r2SCAN meta-GGA gives the (0 0 1) face of TiAu2Zn2 (Cmcm) (8.6 Å thick layer) a γ_surf of 1.33 J/m2.
r2SCAN meta-GGA predicts that the (1 1 1) face of CoPt3 (Pm-3m) (11.1 Å thick layer) has an average nearest-neighbor distance of 2.684 Å, a slab thickness d between the centres of the outermost atoms of 8.909 Å and a minimum nearest-neighbour distance of 2.655 Å.
MACE-MPA-0+D3(BJ) (machine-learned potential) gives a neutral vacant Zr site (Va_Zr) in Na2MgZrSe4 (P2/m) (32-atom cell, chemical potentials of the pure elements) an E_form of 7.55 eV.
HSEsol gives hexagonal perovskite cesium vanadium trichloride (remark: not the ground state) a total magnetic moment per atom of 0.60 μ_B/atom.
DFT-LDA gives the (10-10) face of In2AlAs3 (P6_3mc) (3.6 Å thick layer) an ionization potential of 5.28 eV.
r2SCAN meta-GGA gives a Hf substitutional on Sr (Hf_Sr) (16-fold site) in Sr3Ag11 (C2/m) (site fraction 1/6) a DOS near EF (about ±0.4 eV) of 0.398 states/eV per atom.
r2SCAN meta-GGA gives the (1 1 0) face of WMnFeAl (F-43m) (4.1 Å thick layer) a DOS near EF (about ±0.2 eV) of 0.262 states/eV per atom, a spin polarization near EF of -26.50 % and a largest on-site spin moment of 3.398 μB.
r2SCAN meta-GGA predicts that Nb2TaMo6 (C2/m) has a formation energy from the elements of -0.10 eV atom⁻¹.